Calculated properties

Pbca HfO2(010) on R-3m NaN3(01-12) / r2SCAN+rVV10 / ideal work of separation (W_sep): 1.02 J/m2 / closest atomic contact across the interface: 2.18 Å / interface dipole: 2.02 eV